ZnSi₃₆C₃₆ in P3̄m1, trigonal was studied in HSE06, where its net moment equals 0.00 μB per atom.

Within r²SCAN, WReB₄ in P6̄m2, hexagonal is found to have a net moment of 0.00 μB per atom.

Within r2SCANh, Rb₃LuGe₂O₇ in P6₃/mmc, hexagonal is found to have a net moment of 0.00 μB per atom.

Within r²SCAN, Sc₄In₄N in P4/mmm, tetragonal is found to have a net moment of 0.00 μB per atom.

CdGa₄ON₄ in R3m, rhombohedral was studied in r²SCAN, where its net moment equals 0.00 μB per atom.

Tl₄BaSe₇ in P42₁2, tetragonal was studied in r2SCAN+rVV10, where its net moment equals 0.00 μB per atom.

Within r²SCAN, MgBe₅N₄ in R3m, rhombohedral is found to have a net moment of 0.00 μB per atom.

Cu₂ZnGaSi₂P₃S₃ in P3₁, trigonal was studied in r2SCAN+rVV10, where its net moment equals 0.00 μB per atom.

TaVSb₄ in Cm, monoclinic was studied in r²SCAN, where its net moment equals 0.00 μB per atom.

Within HSE06, MgAlSbTe in Pna2₁, orthorhombic is found to have a net moment of 0.00 μB per atom.

Within r²SCAN, ThHfZr₄Ge₂O₁₆ in P2, monoclinic is found to have a net moment of 0.00 μB per atom.

Within HSE06, Hf₃Zr₄GeO₁₆ in P4̄2m, tetragonal is found to have a net moment of 0.00 μB per atom.

Within HSE06, Tl₂CdSiTe₄ in I4̄2m, tetragonal is found to have a net moment of 0.00 μB per atom.

CsTeO₂F in Cm, monoclinic was studied in r2SCAN+rVV10, where its net moment equals 0.00 μB per atom.

RhSn in Pnma, orthorhombic was studied in r²SCAN, where its net moment equals 0.00 μB per atom.

Ta₃WNi₄B₄ in Pmn2₁, orthorhombic was studied in r²SCAN, where its net moment equals 0.00 μB per atom.

Within r²SCAN, Ag₃Ga₂Al₄ in P3̄m1, trigonal is found to have a net moment of 0.00 μB per atom.

Within r²SCAN, NaGa₄SiP₃ in Cm, monoclinic is found to have a net moment of 0.00 μB per atom.

Within HSE06+D3, α-SnO in P4/nmm is found to have a net moment of 0.00 μB per atom.

tin selenide in Pnma, orthorhombic was studied in HSE06+D3, where its net moment equals 0.00 μB per atom.

Na2BaCoO4 in I-42m was studied in r2SCAN+U, where its net moment equals 0.62 μB per atom.

Lu₂GeO₅ in C2/c, monoclinic was studied in r²SCAN, where its net moment equals 0.00 μB per atom.

Within r2SCAN+rVV10, HP-bismuth oxide is found to have a net moment of 0.00 μB per atom.

Within r²SCAN, ThCoSb in F4̄3m, cubic is found to have a net moment of 0.00 μB per atom.